Calculated properties

PET-OMat-S (machine-learned potential) predicts that AlCaIn2Mn (P4/mmm) (remark: not the ground state; without LO-TO splitting) has a highest optical phonon frequency at Γ of 436 cm-1.
hybrid DFT (HSE06) predicts that Co3MoNb2 (R-3m) (remark: without LO-TO splitting) has a highest optical phonon frequency at Γ of 345 cm-1.
PET-OMat-S (machine-learned potential) gives L10 MnPd (P4/mmm) (remark: not the ground state; without LO-TO splitting) a highest optical phonon frequency at Γ of 203 cm-1.
SevenNet-0 (machine-learned potential) gives ScCN2F (Cmcm) (remark: without LO-TO splitting) a highest optical phonon frequency at Γ of 2072 cm-1.
hybrid DFT (HSE06) gives Ag2Pt5Zr (I4/mmm) (remark: without LO-TO splitting) a highest optical phonon frequency at Γ of 194 cm-1.
MACE-MPA-0 (machine-learned potential) gives Hf2FeIr (P4/mmm) (remark: without LO-TO splitting) a highest optical phonon frequency at Γ of 135 cm-1.
PET-OMAD-S (machine-learned potential) gives C3Hf6N (C2) (remark: without LO-TO splitting) a highest optical phonon frequency at Γ of 613 cm-1.
Stillinger-Weber (force field) predicts that CdHg2Te3 (F222) (remark: doubtful: it relaxed to a cell whose proportions differ from the given one's by over 8%; without LO-TO splitting) has a highest optical phonon frequency at Γ of 132 cm-1.
PET-MAD-S 1.6 (machine-learned potential) predicts that Hf2Au2Al3Ga (Fmmm) (remark: without LO-TO splitting) has a highest optical phonon frequency at Γ of 325 cm-1.
DFT (PBEsol) predicts that Ag2HgSc3 (P4/mmm) (remark: without LO-TO splitting) has a highest optical phonon frequency at Γ of 214 cm-1.
PET-OMat-S (machine-learned potential) predicts that Co2Rh5Pt (I4/mmm) (remark: without LO-TO splitting) has a highest optical phonon frequency at Γ of 259 cm-1.
MACE-MPA-0 (machine-learned potential) gives FeV4Zn (P4/mmm) (remark: without LO-TO splitting) a highest optical phonon frequency at Γ of 251 cm-1.
PET-OMAD-S (machine-learned potential) predicts that C5Nb2WZr2 (R-3m) (remark: without LO-TO splitting) has a highest optical phonon frequency at Γ of 692 cm-1.
PET-MAD-S 1.6 (machine-learned potential) gives Ta6AgAu (Pm-3) (remark: without LO-TO splitting) a highest optical phonon frequency at Γ of 237 cm-1.
PET-OMat-S (machine-learned potential) predicts that AgNi3Sn3 (Cm) (remark: without LO-TO splitting) has a highest optical phonon frequency at Γ of 225 cm-1.
Stillinger-Weber (force field) predicts that CdSe2Zn (P3m1) (-3.6% biaxial strain in the (0001) plane) (remark: without LO-TO splitting) has a highest optical phonon frequency at Γ of 330 cm-1.